Computed values

Calculations on Cu2ReCl6 (space group Pnn2) with HSE06 hybrid DFT yield a theoretical minimum direct energy gap of 2.39 eV and a theoretical band gap including spin-orbit coupling of 2.28 eV.
Calculations on ordered NaGa0.5Al0.5S2 (space group I-42m) with HSE06 hybrid DFT yield a theoretical minimum direct energy gap of 4.24 eV and a theoretical band gap including spin-orbit coupling of 4.05 eV.
With r2SCAN+rVV10, we obtain for ordered Hg0.4Cd0.6Se0.6S0.4 (space group C222) a theoretical minimum direct energy gap of 0.48 eV.
With HSE06 hybrid DFT, we obtain for La2MgSnO6 (space group R-3) a theoretical minimum direct energy gap of 6.09 eV.
With HSE06 hybrid DFT, we obtain for ZrO(OH)2 (space group P21/c) a theoretical minimum direct energy gap of 6.08 eV.
Calculations on Be3Al2Si3As8 (space group P-4) with HSE06 hybrid DFT yield a theoretical minimum direct energy gap of 1.49 eV, a theoretical band gap including spin-orbit coupling of 1.39 eV, a mass per unit volume of 3.98 g/cc and an energy above the lowest-energy combination of other phases of 49 meV/atom.
With HSE06 hybrid DFT, we obtain for InBS3 (space group R-3c) a theoretical minimum direct energy gap of 1.61 eV.
Calculations on Ca2NbO4 (space group Pbca) with r2SCAN meta-GGA yield a theoretical minimum direct energy gap of 0.42 eV and a theoretical band gap including spin-orbit coupling of 0.31 eV.
With HSE06 hybrid DFT, we obtain for TlZnB5O10 (space group P21/c) a theoretical minimum direct energy gap of 3.72 eV.
Calculations on BeSiO3 (space group Ibam) with PBE0 yield a theoretical minimum direct energy gap of 8.46 eV, a mass per unit volume of 2.67 g/cc and an energy above the lowest-energy combination of other phases of 25 meV/atom.
With HSE06 hybrid DFT, we obtain for NaSbO3 (space group R-3c) a theoretical minimum direct energy gap of 2.82 eV and a theoretical band gap including spin-orbit coupling of 2.82 eV. Measurements on NaSbO3 (ilmenite, R-3) find a band gap of 3.6 eV.
With HSE06 hybrid DFT, we obtain for NaSn2I5 (space group Cmcm) a theoretical minimum direct energy gap of 1.76 eV.